{"compound": "gas-phase reaction Si(CF3)Cl3 → SiCl3 + CF3", "method": "a collision-limit estimate on r2SCAN-D4//PBE0-D3(BJ)", "remark": "not checked against measurements", "log10 of an upper bound on the high-pressure rate constant in s⁻¹ (200 °C)": -15.5, "log10 of an upper bound on the high-pressure rate constant in s⁻¹ (300 °C)": -9.4, "log10 of an upper bound on the high-pressure rate constant in s⁻¹ (400 °C)": -5.1}
{"compound": "gas-phase reaction Te(tBu)Cl → TeCl + tBu", "method": "a collision-limit estimate on PBE0-D3(BJ)", "remark": "not checked against measurements; spin-orbit coupling is treated only roughly", "log10 of an upper bound on the high-pressure rate constant in s⁻¹ (200 °C)": -2.2, "log10 of an upper bound on the high-pressure rate constant in s⁻¹ (300 °C)": 1.5, "log10 of an upper bound on the high-pressure rate constant in s⁻¹ (400 °C)": 4.1}
{"compound": "gas-phase reaction Pt(CO)3(PF3) → Pt(CO)3 + PF3", "method": "a collision-limit estimate on CCSD(T)//PBE0-D3(BJ)", "remark": "not checked against measurements", "log10 of an upper bound on the high-pressure rate constant in s⁻¹ (200 °C)": 10.3, "log10 of an upper bound on the high-pressure rate constant in s⁻¹ (300 °C)": 11.8, "log10 of an upper bound on the high-pressure rate constant in s⁻¹ (400 °C)": 12.8}
{"compound": "the gas-phase reaction AsH2(NMe2) → AsH2 + NMe2", "method": "a collision-limit estimate on PBE0-D3(BJ)", "remark": "not checked against measurements", "log10 of an upper bound on the high-pressure rate constant in s⁻¹ (200 °C)": -5.0, "log10 of an upper bound on the high-pressure rate constant in s⁻¹ (300 °C)": -0.9, "log10 of an upper bound on the high-pressure rate constant in s⁻¹ (400 °C)": 1.9}
{"compound": "the gas-phase reaction GeH2(NMe2)2 → GeH(NMe2)2 + H", "method": "a collision-limit estimate on r2SCAN-D4//PBE0-D3(BJ)", "remark": "not checked against measurements", "log10 of an upper bound on the high-pressure rate constant in s⁻¹ (200 °C)": -17.5, "log10 of an upper bound on the high-pressure rate constant in s⁻¹ (300 °C)": -11.4, "log10 of an upper bound on the high-pressure rate constant in s⁻¹ (400 °C)": -7.2}
{"compound": "gas-phase reaction AlH3(NH3) → AlH3 + NH3", "method": "a collision-limit estimate on CCSD(T)//PBE0-D3(BJ)", "remark": "not checked against measurements", "log10 of an upper bound on the high-pressure rate constant in s⁻¹ (200 °C)": 4.4, "log10 of an upper bound on the high-pressure rate constant in s⁻¹ (300 °C)": 6.5, "log10 of an upper bound on the high-pressure rate constant in s⁻¹ (400 °C)": 8.0}
{"compound": "gas-phase reaction [Mg(NEt2)2]2 → 2 Mg(NEt2)2", "method": "a collision-limit estimate on ωB97M(2)//PBE0-D3(BJ)", "remark": "not checked against measurements", "log10 of an upper bound on the high-pressure rate constant in s⁻¹ (200 °C)": -3.8, "log10 of an upper bound on the high-pressure rate constant in s⁻¹ (300 °C)": 0.5, "log10 of an upper bound on the high-pressure rate constant in s⁻¹ (400 °C)": 3.5}
{"compound": "the gas-phase reaction BMe2(nPr) → BMe2 + nPr", "method": "a collision-limit estimate on r2SCAN-D4//PBE0-D3(BJ)", "remark": "not checked against measurements", "log10 of an upper bound on the high-pressure rate constant in s⁻¹ (200 °C)": -22.4, "log10 of an upper bound on the high-pressure rate constant in s⁻¹ (300 °C)": -15.0, "log10 of an upper bound on the high-pressure rate constant in s⁻¹ (400 °C)": -9.8}
{"compound": "the gas-phase reaction TeMe(OSiMe3) → TeMe + OSiMe3", "method": "a collision-limit estimate on ωB97M-V//PBE0-D3(BJ)", "remark": "not checked against measurements; spin-orbit coupling is treated only roughly", "log10 of an upper bound on the high-pressure rate constant in s⁻¹ (200 °C)": -10.9, "log10 of an upper bound on the high-pressure rate constant in s⁻¹ (300 °C)": -5.7, "log10 of an upper bound on the high-pressure rate constant in s⁻¹ (400 °C)": -2.1}
{"compound": "gas-phase reaction MoF(OH)4 → Mo(OH)4 + F", "method": "a collision-limit estimate on CCSD(T)//PBE0-D3(BJ)", "remark": "not checked against measurements", "log10 of an upper bound on the high-pressure rate constant in s⁻¹ (200 °C)": -31.3, "log10 of an upper bound on the high-pressure rate constant in s⁻¹ (300 °C)": -22.7, "log10 of an upper bound on the high-pressure rate constant in s⁻¹ (400 °C)": -16.7}
{"compound": "gas-phase reaction Rh(thd)(C2H4)2 → Rh(thd)(C2H4) + C2H4", "system": "thd: 2,2,6,6-tetramethyl-3,5-heptanedionato", "method": "a collision-limit estimate on ωB97M(2)//PBE0-D3(BJ)", "remark": "not checked against measurements", "log10 of an upper bound on the high-pressure rate constant in s⁻¹ (200 °C)": -1.5, "log10 of an upper bound on the high-pressure rate constant in s⁻¹ (300 °C)": 2.1, "log10 of an upper bound on the high-pressure rate constant in s⁻¹ (400 °C)": 4.6}
{"compound": "the gas-phase reaction MgCl(NMe2) → MgCl + NMe2", "method": "a collision-limit estimate on ωB97M(2)//PBE0-D3(BJ)", "remark": "not checked against measurements", "log10 of an upper bound on the high-pressure rate constant in s⁻¹ (200 °C)": -11.5, "log10 of an upper bound on the high-pressure rate constant in s⁻¹ (300 °C)": -6.3, "log10 of an upper bound on the high-pressure rate constant in s⁻¹ (400 °C)": -2.7}
{"compound": "gas-phase reaction Hf(NMe2)3(acac) → Hf(NMe2)3 + acac", "system": "acac: acetylacetonato", "method": "a collision-limit estimate on ωB97M-V//PBE0-D3(BJ)", "remark": "not checked against measurements", "log10 of an upper bound on the high-pressure rate constant in s⁻¹ (200 °C)": -37.8, "log10 of an upper bound on the high-pressure rate constant in s⁻¹ (300 °C)": -27.5, "log10 of an upper bound on the high-pressure rate constant in s⁻¹ (400 °C)": -20.3}
{"compound": "gas-phase reaction MoEt5 → MoEt4 + Et", "method": "a collision-limit estimate on ωB97M(2)//PBE0-D3(BJ)", "remark": "not checked against measurements", "log10 of an upper bound on the high-pressure rate constant in s⁻¹ (200 °C)": 6.2, "log10 of an upper bound on the high-pressure rate constant in s⁻¹ (300 °C)": 8.8, "log10 of an upper bound on the high-pressure rate constant in s⁻¹ (400 °C)": 10.5}
{"compound": "the gas-phase reaction InMe(NMe2)2 → InMe(NMe2) + NMe2", "method": "a collision-limit estimate on r2SCAN-D4//PBE0-D3(BJ)", "remark": "not checked against measurements", "log10 of an upper bound on the high-pressure rate constant in s⁻¹ (200 °C)": -3.9, "log10 of an upper bound on the high-pressure rate constant in s⁻¹ (300 °C)": 0.1, "log10 of an upper bound on the high-pressure rate constant in s⁻¹ (400 °C)": 3.0}
{"compound": "the gas-phase reaction GaH3(thf) → GaH3 + THF", "system": "thf: tetrahydrofuran", "method": "a collision-limit estimate on r2SCAN-D4//PBE0-D3(BJ)", "remark": "not checked against measurements", "log10 of an upper bound on the high-pressure rate constant in s⁻¹ (200 °C)": 8.7, "log10 of an upper bound on the high-pressure rate constant in s⁻¹ (300 °C)": 10.1, "log10 of an upper bound on the high-pressure rate constant in s⁻¹ (400 °C)": 11.0}
{"compound": "the gas-phase reaction AlCl3(C2H4) → AlCl3 + C2H4", "method": "a collision-limit estimate on ωB97M-V//PBE0-D3(BJ)", "remark": "not checked against measurements", "log10 of an upper bound on the high-pressure rate constant in s⁻¹ (200 °C)": 10.7, "log10 of an upper bound on the high-pressure rate constant in s⁻¹ (300 °C)": 11.8, "log10 of an upper bound on the high-pressure rate constant in s⁻¹ (400 °C)": 12.5}
{"compound": "gas-phase reaction B(CF3)Cl2 → BCl2 + CF3", "method": "a collision-limit estimate on PBE0-D3(BJ)", "remark": "not checked against measurements", "log10 of an upper bound on the high-pressure rate constant in s⁻¹ (200 °C)": -25.1, "log10 of an upper bound on the high-pressure rate constant in s⁻¹ (300 °C)": -17.5, "log10 of an upper bound on the high-pressure rate constant in s⁻¹ (400 °C)": -12.1}
{"compound": "gas-phase reaction SiH3(NMe2) → SiH2(NMe2) + H", "method": "a collision-limit estimate on r2SCAN-D4//PBE0-D3(BJ)", "remark": "not checked against measurements", "log10 of an upper bound on the high-pressure rate constant in s⁻¹ (200 °C)": -22.1, "log10 of an upper bound on the high-pressure rate constant in s⁻¹ (300 °C)": -15.3, "log10 of an upper bound on the high-pressure rate constant in s⁻¹ (400 °C)": -10.5}
{"compound": "the gas-phase reaction SeCl(NEtMe) → SeCl + NEtMe", "method": "a collision-limit estimate on ωB97M-V//PBE0-D3(BJ)", "remark": "not checked against measurements", "log10 of an upper bound on the high-pressure rate constant in s⁻¹ (200 °C)": -6.0, "log10 of an upper bound on the high-pressure rate constant in s⁻¹ (300 °C)": -1.7, "log10 of an upper bound on the high-pressure rate constant in s⁻¹ (400 °C)": 1.3}
{"compound": "gas-phase reaction SeH(NHtBu) → SeH + NHtBu", "method": "a collision-limit estimate on ωB97M(2)//PBE0-D3(BJ)", "remark": "not checked against measurements", "log10 of an upper bound on the high-pressure rate constant in s⁻¹ (200 °C)": -7.1, "log10 of an upper bound on the high-pressure rate constant in s⁻¹ (300 °C)": -2.7, "log10 of an upper bound on the high-pressure rate constant in s⁻¹ (400 °C)": 0.4}
{"compound": "the gas-phase reaction AlCl2(acac) → AlCl(acac) + Cl", "system": "acac: acetylacetonato", "method": "a collision-limit estimate on PBE0-D3(BJ)", "remark": "not checked against measurements", "log10 of an upper bound on the high-pressure rate constant in s⁻¹ (200 °C)": -39.3, "log10 of an upper bound on the high-pressure rate constant in s⁻¹ (300 °C)": -29.4, "log10 of an upper bound on the high-pressure rate constant in s⁻¹ (400 °C)": -22.4}
{"compound": "gas-phase reaction AlMeCl2(NHMe2) → AlMeCl2 + HNMe2", "method": "a collision-limit estimate on PBE0-D3(BJ)", "remark": "not checked against measurements", "log10 of an upper bound on the high-pressure rate constant in s⁻¹ (200 °C)": 1.6, "log10 of an upper bound on the high-pressure rate constant in s⁻¹ (300 °C)": 4.5, "log10 of an upper bound on the high-pressure rate constant in s⁻¹ (400 °C)": 6.6}
{"compound": "gas-phase reaction InCl2(NC4H8) → InCl2 + NC4H8", "system": "NC4H8: pyrrolidino", "method": "a collision-limit estimate on r2SCAN-D4//PBE0-D3(BJ)", "remark": "not checked against measurements", "log10 of an upper bound on the high-pressure rate constant in s⁻¹ (200 °C)": -2.2, "log10 of an upper bound on the high-pressure rate constant in s⁻¹ (300 °C)": 1.7, "log10 of an upper bound on the high-pressure rate constant in s⁻¹ (400 °C)": 4.3}